crystal  space group  case  theory  remark  result  measured
wurtzite ZnS  P63mc  V substituting for Zn, 1 in 24  revM06  doubtful  calculated max. energy gap near EF 3.887 eV  undoped ZnS (2H, P63mc): band gap 3.91 eV (2 K, gap at Gamma)
(11-20) Pb2MgS2Se surface  P3m1, No. 156  10.1 Å slab  HSE03  -  calculated direct band gap 1.336 eV  -
IrNaRbF6  P312, No. 149  neutral H at an interstitial site (H_i), 27-atom host supercell  DFT (PBEsol)  -  total spin moment ms of the cell 2 μB; maximum spin magnetic moment on a single atom 0.455 μB  -
RaFAt  P4/nmm, No. 129  -  r²SCAN+rVV10+SOC  doubtful: it includes the strain energy of another functional's geometry  formation energy per atom -2.94 eV per atom  -
(10-10) PtHf6Se2 surface  P-62m, No. 189  6.4 Å slab  HSE06 hybrid DFT  -  calculated energy gap 0.00 eV  -
AlCoRuHf  F-43m, No. 216  -  HSE06 hybrid DFT  doubtful: it includes the strain energy of another functional's geometry  formation energy per atom -0.73 eV per atom  -
La2PtSi  P21/m  -  r2SCAN meta-GGA  -  formation energy per atom -1.01 eV per atom  -
CBiO3  R-3m, No. 166  2D slab, 1L  rVV10  -  E_vac − E_CBM 3.30 eV  -
(1 0 0) ZnNiRhHf surface  I-4m2, No. 119  10.1 Å slab  r2SCAN meta-GGA  -  surface energy σ 2.11 J m-2  -
Te2Se  R3m, No. 160  2D slab, 1L  rVV10  -  me* 0.10 m₀  -
Ni2PdCoFe4  Pm, No. 6  neutral Fe on the Co site (FeCo) (site 2 of 2), 48-atom host supercell  DFT (PBEsol)  -  DOS within ~0.4 eV of EF 0.878 states/eV per atom; spin polarisation of the electronic states near the Fermi level -51.80 %; total spin moment ms of the cell 85.52 μB; maximum spin magnetic moment on a single atom 2.811 μB  -
(1 1 0) Pd4RuSc5 surface  P4/mmm, No. 123  9.1 Å slab  HSE06 hybrid DFT  -  calculated energy gap 0.00 eV  -